Simulation summary

* CaPb3I8, sheet, +3% biaxial strain in its plane: RPBE computed lowest direct band-gap energy E_dir 3.024 eV
* AlBSb₂, 2D sheet: PBE+D3(BJ) ionisation energy 4.8 eV
* tetragonal KScNb₂O₆ (P4/mmm): DFT (PBEsol) bulk modulus B0 195 GPa
* orthorhombic Ta₃SbSe₁₀ (Pmm2): RPBE electronic density of states near the Fermi level (within about 0.4 eV) 0.555 states/eV per atom
* trigonal CSiO₄ (P321): DFT-LDA atomic volume 11 Å³/atom
* NaCl-type barium monoselenide, +2.4% [111] uniaxial strain: DFT (PBEsol) computed E_gap 1.8 eV [measured: unstrained BaSe (NaCl type, Fm-3m): band gap = 3.42 eV (single crystal, 2 K, indirect, X conduction band to Gamma valence band)]
* L12 Ag₃Au: PET-OMAD-S (machine-learned potential) polycrystalline P-wave velocity 3.705 km/s, transverse elastic wave velocity in the polycrystal 1.790 km/s, θD from the mean sound velocity 234.6 K
* rhombohedral CdZnSn₂O₆ (R3): MACE-MPA-0 (machine-learned potential) modulus of rigidity (Hill average) 35.57 GPa, E_Hill 97.73 GPa, elastic stiffness constant C11 248.1 GPa, elastic stiffness constant C12 124.5 GPa, elastic stiffness constant C13 74.94 GPa, elastic stiffness constant C33 162.1 GPa
* GeSnI₄, 2D sheet: DFT (PBE) computed E_gap 1.9 eV
* orthorhombic Ta₃Mo₂C₅ (Immm), biaxially strained by +1% in the (100) plane: r²SCAN+SOC electronic density of states near the Fermi level (within about 0.2 eV) 0.436 states/eV per atom
* orthorhombic RuWCN (Pmm2): DFT (PBE) electronic density of states near the Fermi level (within about 0.2 eV) 0.749 states/eV per atom, mean magnitude of the group velocity on the Fermi surface 3.081 10⁵ m/s
* tetragonal In₂GaAs₃ (I4̄m2), at the lattice parameters of In₂GaSb₃: DFT-LDA (remark: without LO-TO splitting) ω_max(Γ) 193 cm^-1